[r2SCAN+U] triclinic ZnMnSiO5 (P-1): nearest-neighbour Si–O distance = 1.60 Å, nearest-neighbour Mn–O distance = 1.85 Å, nearest-neighbour Zn–O distance = 1.93 Å
[r2SCAN+rVV10] tetragonal C2H3InO5 (I-42d): nearest-neighbour H–O distance = 0.97 Å, nearest-neighbour H–C distance = 1.10 Å, nearest-neighbour C–O distance = 1.26 Å, nearest-neighbour In–O distance = 2.11 Å
[r2SCAN+U] tetragonal NaMn2AcF8 (I-4): nearest-neighbour Mn–F distance = 2.05 Å, nearest-neighbour Na–F distance = 2.46 Å, nearest-neighbour Ac–F distance = 2.48 Å
[r2SCAN+rVV10] triclinic Ag5AuCl12 (P-1): nearest-neighbour Au–Cl distance = 2.31 Å, nearest-neighbour Ag–Cl distance = 2.46 Å